Cd2GeSiO6 in R3 was studied in DFT-PBEsol (remark: doubtful), where its orientationally averaged effective hole mass (harmonic average) equals 2.268 mₑ.
ferroelectric orthorhombic HfO$_{2}$ ((001) plane strained biaxially by +3%) was studied in DFT-PBEsol (remark: doubtful), where its orientationally averaged effective hole mass (harmonic average) equals 1.994 mₑ.
Within GLLB-SC, Ba$_{3}$SeTe$_{2}$ in No. 156 (ordering with P3m1 symmetry, 31% of pairs unlike) is found to have an orientationally averaged effective hole mass (harmonic average) of 0.799 mₑ.
Within PW91, 3C-SiC (uniaxially strained by +0.75% along [110]) is found to have an orientationally averaged effective hole mass (harmonic average) of 0.499 mₑ. In the lab, unstrained SiC (3C, F-43m) shows a hole mass of 0.45 m_e.